Simulation summary

Calculations on an isolated Te solute atom in Pd3B (Pnma, orthorhombic) with r2SCAN meta-GGA (remark: it replaces Pd) yield a heat of solution at saturation of 1.76 eV and a change of volume of 9.5 Å³ per solute atom.
Calculations on an isolated S solute atom in In2PdSr (Cmcm, orthorhombic) with r2SCAN meta-GGA (remark: it replaces In) yield a heat of solution at saturation of 2.40 eV and a change of volume of 4.6 Å³ per solute atom.
Calculations on an isolated Pt solute atom in Al3Ni2Y (P6/mmm, hexagonal) with r2SCAN meta-GGA (remark: it replaces Ni) yield a heat of solution at saturation of 0.31 eV and a change of volume of 6.5 Å³ per solute atom.
With r2SCAN meta-GGA, we obtain for an isolated Cu solute atom in Nb5Se4 (I4/m, tetragonal) (remark: it replaces Se) a heat of solution at saturation of 1.05 eV and a change of volume of -3.2 Å³ per solute atom.
Calculations on an isolated Sn solute atom in Al2Nb3C (P4132, cubic) with r2SCAN meta-GGA (remark: it replaces Al) yield a heat of solution at saturation of 0.40 eV and a change of volume of 3.9 Å³ per solute atom.
Calculations on an isolated As solute atom in γ′-AlCu3 with r2SCAN meta-GGA (remark: it replaces Al) yield a heat of solution at saturation of 1.01 eV and a change of volume of 3.1 Å³ per solute atom.
Calculations on an isolated Ni solute atom in rock-salt TaC (Fm-3m, cubic) with r2SCAN meta-GGA (remark: it replaces C) yield a heat of solution at saturation of 2.07 eV and a change of volume of 7.1 Å³ per solute atom.
Calculations on a dilute Si solute in ZrBe2 (P6/mmm) with r2SCAN meta-GGA (remark: it replaces Be) yield a heat of solution at saturation of 0.09 eV, a change of volume of 2.2 Å³ per solute atom and a strongest binding with a neighbouring vacancy of -0.07 eV.
Calculations on an isolated Pd solute atom in NbTiN2 (P4/mmm, tetragonal) with r2SCAN meta-GGA (remark: it replaces Nb) yield a heat of solution at saturation of 2.35 eV and a change of volume of 2.6 Å³ per solute atom.
Calculations on a dilute Al solute in Ti3SiN2 (P63/mmc) with r2SCAN meta-GGA (remark: it replaces Si) yield a heat of solution at saturation of 0.11 eV and a change of volume of 2.7 Å³ per solute atom.
Calculations on an isolated Ge solute atom in CaF2-type CoSi2 with r2SCAN meta-GGA (remark: it replaces Si) yield a heat of solution at saturation of 0.53 eV and a change of volume of 2.8 Å³ per solute atom.
With r2SCAN meta-GGA, we obtain for an isolated Rh solute atom in full-Heusler AlFeCo2 (remark: it replaces Co) a heat of solution at saturation of 0.57 eV, a change of volume of 5.1 Å³ per solute atom and a solute moment of 0.3 μB.
With r²SCAN+rVV10, we obtain for a dilute Te solute in Eu3InO (Pm-3m) (remark: it replaces In) a heat of solution at saturation of -0.12 eV and a change of volume of -3.2 Å³ per solute atom.
With r2SCAN meta-GGA, we obtain for an isolated W solute atom in L12 PtNi3 (Pm-3m, cubic) (remark: it replaces Ni) a heat of solution at saturation of 0.25 eV, a change of volume of 4.9 Å³ per solute atom and a solute moment of -0.1 μB.
Calculations on an isolated Cu solute atom in Ni13La3B2 (P6/mmm, hexagonal) with r2SCAN meta-GGA (remark: it replaces Ni) yield a heat of solution at saturation of -0.09 eV and a change of volume of 1.4 Å³ per solute atom.
Calculations on a dilute Ru solute in WC-type NbN (P-6m2) with r2SCAN meta-GGA (remark: it replaces Nb) yield a heat of solution at saturation of 2.19 eV and a change of volume of -0.9 Å³ per solute atom.
Calculations on an isolated Ni solute atom in orthorhombic Mo2C with r2SCAN meta-GGA (remark: it replaces Mo) yield a heat of solution at saturation of 1.07 eV and a change of volume of -3.3 Å³ per solute atom.
Calculations on an isolated Cr solute atom in Hf5Te4 (I4/m, tetragonal) with r2SCAN meta-GGA (remark: it replaces Hf) yield a heat of solution at saturation of 1.09 eV, a change of volume of -0.4 Å³ per solute atom and a solute moment of 3.6 μB.
Calculations on an isolated Mo solute atom in hexagonal Sb2Te with r²SCAN+rVV10 (remark: it replaces Sb) yield a heat of solution at saturation of 0.90 eV, a change of volume of -10.4 Å³ per solute atom and a solute moment of 2.1 μB.
Calculations on an isolated Sn solute atom in ordered W0.5Mo0.5 (Fd-3m, cubic) with r2SCAN meta-GGA (remark: it replaces W) yield a heat of solution at saturation of 1.25 eV, a change of volume of 3.6 Å³ per solute atom and a strongest binding with a neighbouring vacancy of 0.87 eV.
With r2SCAN meta-GGA, we obtain for an isolated Te solute atom in V5Ge3 (I4/mcm, tetragonal) (remark: it replaces Ge) a heat of solution at saturation of 1.54 eV and a change of volume of 7.4 Å³ per solute atom.
With r2SCAN meta-GGA, we obtain for a dilute Te solute in BaNi2Ge2 (Pnma) (remark: it replaces Ge) a heat of solution at saturation of 2.27 eV and a change of volume of 5.9 Å³ per solute atom.
With r2SCAN meta-GGA, we obtain for a dilute V solute in Ta2GaC MAX phase (P63/mmc) (remark: it replaces Ta) a heat of solution at saturation of 0.21 eV and a change of volume of -1.6 Å³ per solute atom.
With r2SCAN meta-GGA, we obtain for an isolated Si solute atom in V2B3 (Cmcm, orthorhombic) (remark: it replaces V) a heat of solution at saturation of 1.99 eV and a change of volume of -1.0 Å³ per solute atom.